Calculated properties

Calculations on initially bare Rh(100), after adsorbing 3.5 Br per nm² (1.15 nm² cell) with r2SCAN+rVV10 (remark: its electronic state is in doubt) yield a number of broken back bonds in the cell of 0.
With r2SCAN on HSE06 geometries, we obtain for a Hg substitutional on Sn in cassiterite (SnO2) (charge +1, spin 1/2, about C2h symmetry, nucleus: Sn with 6 O at 2.03 to 2.07 Å, 2.04 Å from the atom with the most spin, mean of 2 alike) a net spin on the atom (in its Voronoi cell) of -0.001 electrons.
With DFT (r2SCAN), we obtain for amorphous MoN with one Mo atom replaced by Mg (averaged over sites) (remark: a learned potential made the glass) a Bader charge of Mg of 1.69 e, a Bader volume of Mg of 4.7 Å³, a magnetic moment of Mg of 0 μB and a distance from Mg to its nearest atom of 2.03 Å.
With r2SCAN on HSE06 geometries, we obtain for the Al-Y pair (Al_La–Y_La) in hexagonal La2O3 (charge +1, spin 1/2, about C1 symmetry, nucleus: La with 7 O at 2.33 to 3.17 Å, 3.17 Å from the atom with the most spin) (remark: a lower, rearranged state exists; the isotropic part lacks core polarization) an isotropic ¹³⁹La hyperfine coupling a of -9.12 MHz and an axial ¹³⁹La hyperfine coupling b (A∥ = a + 2b) of 2.08 MHz.
Calculations on the gas-phase protolysis Ti(OH)3Cl + H2O → Ti(OH)4 + HCl with PBE0-D3(BJ)//ωB97X-D3(BJ) (remark: the same calculation in ωB97M-V missed its lab check on activation energies; the saddle lies below the separated products) yield an activation enthalpy at 298 K (from separated reactants, singlet path) of 13.5 kJ/mol.
With HISS, we obtain for Ti on In's site next to a vacancy of In in bixbyite In2O3 in Ia-3 (on the In site with 6 O neighbours at a mean 2.18 Å and the In site with 6 O neighbours at a mean 2.19 Å, net spin 1 μB at charge +1 and 0 μB at charge 0) (remark: one charge is never the lowest (negative U); such values missed their lab check) a vertical photoionization energy (electron release from charge 0) of 2.80 eV.
Calculations on an isolated Ag adatom at the B-type step (triangular microfacet) on Pd(111) with DFT (PBEsol) (remark: the same calculation in r2SCAN+rVV10 missed its lab check on barriers; the program warned about an electronic state) yield a hopping barrier on the upper terrace of 0.085 eV, a hopping barrier along the step's foot of 0.380 eV, a barrier for descending the step by a hop, from its upper edge of 0.538 eV, a Ehrlich-Schwoebel barrier by a hop (descent saddle less terrace saddle) of 0.491 eV, a barrier for descending the step by exchange, from its upper edge of 0.485 eV and a Ehrlich-Schwoebel barrier by exchange (descent saddle less terrace saddle) of 0.439 eV.
With rev-vdW-DF2, we obtain for atomic P on the Mo/Si-terminated tetragonal MoSi2(110) surface (1.9 P/nm², most stable site) (remark: this method missed its lab check on pure metals) an adsorption energy (P taken from gaseous PH3 minus 3/2 H2, negative if exothermic) of -1.73 eV.